formula & system & functional & remark & result \\
\hline
pair of neutral Rb and Pb atoms in vacuum & lowest electronic state found, classical scattering by the repulsive part of the potential, by centre-of-mass energy & scalar-relativistic LDA & not checked against measurements & momentum transfer cross-section σ_mt at a collision energy of 100 eV 5.67 Å²; momentum transfer cross-section σ_mt at a collision energy of 300 eV 3.56 Å²; momentum transfer cross-section σ_mt at a collision energy of 1000 eV 2.01 Å²; momentum transfer cross-section σ_mt at a collision energy of 3000 eV 1.10 Å² \\
substitutional nitrogen impurity (N_O) in an amorphous oxide of In and Zn in the atomic ratio 2:1 & at an O site originally bonded to In at 2.05 Å, In at 2.10 Å, In at 2.20 Å, In at 2.34 Å, Fermi level at the conduction band minimum, against ½N2 and ½O2 & HISS & a learned potential made the glass; not checked against measurements, and a related check on crystals missed; one site in one model & charged-state formation energy (q = +1) 5.33 eV; charged-state formation energy (q = -1) 5.18 eV \\
B in place of one Rh atom in the top plane of the stepped Rh(211) surface & B relaxes off the site & rev-vdW-DF2 & this method missed its lab check on pure metals & ΔE_sub (B from BH3(g) − 3/2 H2(g), Rh to Rh(s)) -1.65 eV; E_seg (vs. equivalent site 4.5 Å deep, negative when this site is preferred) -1.80 eV \\
gas-phase EI fragmentation Si(GeH3)Cl3 + e⁻ → [Si(GeH3)Cl2]⁺ + Cl + 2e⁻ & - & r2SCAN-D4//ωB97X-D3(BJ) & not checked against measurements & 0 K thermochemical limit for the reaction 11.84 eV \\
SiMe3Cl adsorbed on bare rutile SnO2(110) & coverage 0.78 per nm², reacted: split into SiC3H9 (on O) and Cl (on Sn), 1 Si-Cl bond opened & HSE06-D3//r2SCAN+rVV10 & not checked against measurements; depends on the slab's thickness; other products may be lower & reactive adsorption energy E_ads vs. gas-phase adsorbate (more negative = stronger binding) -2.83 eV \\
bare TiN(100) & reaction RuO4 → RuO3* + O* at a full inhibitor layer of CF3COOH (bound by CF3COOH → C2O2F3* + ½ H2; 5.6 per nm²), 1.78 nm² cell, gas at 10 Pa & transition-state theory on r2SCAN+rVV10 & not checked against measurements; from a constrained structure, not a true saddle; its electronic state is in doubt; other bonds change too; the inhibitors move aside, over an unknown barrier; the top may be a constrained point on the way into the layer; with estimated vibrations & Arrhenius activation energy at 250 °C, relative to the adsorbed state 1.41 eV; log10 of the prefactor of the reaction from the adsorbed state in s⁻¹ at 250 °C 11.7; base-10 logarithm of the unimolecular rate constant from the adsorbed state in s⁻¹ at 250 °C -1.9; log10 of the forward rate per site in s⁻¹ at 250 °C, ignoring the reverse reaction -11.3 \\
otherwise Cl-covered Si(001) with a (2×1) reconstruction & reaction SiCl2(g) → SiCl2* (addition to dangling bonds; the Si atom bridges the two sites) at the two atoms of one dimer (bare Si and bare Si), 2.36 nm² cell & HSE06-D3(BJ)//r2SCAN+rVV10 with a ωB97M-V cluster correction & not checked against measurements; one of the step's bonds has already formed & energy of adsorption before reaction, with negative values for bound states -1.53 eV \\
a-SiO2 (4.1 OH/nm²) & reaction O-H* + Ru(acac)2(CO)2 → O-Ru(acac)(CO)2* + Hacac (Ru(acac)2(CO)2 = bis(acetylacetonato)dicarbonylruthenium) at a full inhibitor layer of acetic acid (bound by AcOH + OH* → C2H3O2* + H2O; 3.4 per nm²), 1.45 nm² cell & rev-vdW-DF2//r2SCAN+rVV10 & not checked against measurements; crowded by its periodic images; from a constrained structure, not a true saddle; one patch of a glass that a learned potential made; other bonds change too; the slab has a lower form & E_a from the adsorbed state 2.27 eV \\